{"compound": "orthorhombic Nb2WVS8", "space_group": "Pmm2", "system": "neutral S monovacancy (v(S)) (site 1 of 4), periodic cell with 24 atoms", "method": "rVV10", "DOS near EF (about ±0.4 eV) [states/eV per atom]": 0.566}
{"compound": "monoclinic Ga4Al4N7As", "space_group": "Cm", "system": "Zn on the Al site (ZnAl) (site 1 of 4), substituted fraction x = 1/8", "method": "DFT (LDA)", "DOS near EF (about ±0.4 eV) [states/eV per atom]": 0.018}
{"compound": "hexagonal HfIr6Si4", "space_group": "P-6m2", "method": "DFT-HSE06", "DOS near EF (about ±0.4 eV) [states/eV per atom]": 0.279}
{"compound": "cubic In3Ga", "space_group": "Pm-3m", "method": "mBEEF", "DOS near EF (about ±0.4 eV) [states/eV per atom]": 0.445}
{"compound": "hexagonal Co2Al5", "space_group": "P63/mmc", "system": "Cu on the Co site (CuCo) (6-fold site), substituted fraction x = 1/8", "method": "AM05", "DOS near EF (about ±0.4 eV) [states/eV per atom]": 0.307}
{"compound": "FeIr2Zn", "space_group": "P4/mmm", "method": "DFT-PBEsol", "DOS near EF (about ±0.4 eV) [states/eV per atom]": 0.912, "largest atomic spin magnetic moment [μB]": 2.173}
{"compound": "Y6SbTe3S2", "space_group": "C2/m", "method": "DFT-PBEsol", "DOS near EF (about ±0.4 eV) [states/eV per atom]": 0.411, "VRH shear modulus G [GPa]": 38.93, "E_Hill [GPa]": 99.45, "VRH Poisson's ratio": 0.277, "longitudinal wave speed cL in a polycrystal [km s⁻¹]": 4.598, "polycrystalline transverse sound velocity [km s⁻¹]": 2.552}
{"compound": "tetragonal Sc5In4Ga", "space_group": "P4/mmm", "system": "neutral In-on-Ga antisite (InGa), periodic cell with 40 atoms", "method": "r2SCAN+SOC", "DOS near EF (about ±0.4 eV) [states/eV per atom]": 0.780}
{"compound": "rhombohedral Mg4PdAg2", "space_group": "R-3m", "system": "neutral Mg monovacancy (VMg) (7-fold site), periodic cell with 28 atoms", "method": "rev-vdW-DF2", "DOS near EF (about ±0.4 eV) [states/eV per atom]": 0.359}
{"compound": "tetragonal Y2TeSe", "space_group": "P4mm", "system": "neutral Y monovacancy (VY) (next to 4 Se and 2 Te), periodic cell with 32 atoms", "method": "OFR2", "DOS near EF (about ±0.4 eV) [states/eV per atom]": 0.509}
{"compound": "Cr4TiSe8", "space_group": "P-3m1", "system": "Te substituting for Se (4-fold site), 1 in 16", "method": "DFT-r2SCAN", "DOS near EF (about ±0.4 eV) [states/eV per atom]": 0.304, "spin polarization ratio near the Fermi energy [%]": 55.82, "total spin moment per cell [μB]": 23.85, "largest atomic spin magnetic moment [μB]": 3.149}
{"compound": "monoclinic Ti5Mo5Ge3Si3", "space_group": "Cm", "method": "DFT (LDA)", "DOS near EF (about ±0.4 eV) [states/eV per atom]": 0.585}
{"compound": "Mo4MgAl19", "space_group": "C2", "system": "far pair", "method": "DFT (LDA)", "DOS near EF (about ±0.4 eV) [states/eV per atom]": 0.237}
{"compound": "tetragonal LaIrAl6", "space_group": "P4/mmm", "system": "Y on the La site (YLa), substituted fraction x = 1/4", "method": "HISS", "DOS near EF (about ±0.4 eV) [states/eV per atom]": 0.252}
{"compound": "Ca2AgGa3Al4", "space_group": "C222", "system": "Si substituting for Ga (4-fold site), 1 in 9", "method": "DFT-PBEsol", "remark": "doubtful: it relaxed to a cell whose proportions differ from the given one's by over 8%", "DOS near EF (about ±0.4 eV) [states/eV per atom]": 0.270}
{"compound": "L21 MnCo2Ge", "system": "Al on the Ge site (AlGe), substituted fraction x = 1/8", "method": "DFT-r2SCAN", "DOS near EF (about ±0.4 eV) [states/eV per atom]": 0.412, "spin polarization ratio near the Fermi energy [%]": 52.94, "total spin moment per cell [μB]": 39.26, "largest atomic spin magnetic moment [μB]": 3.216}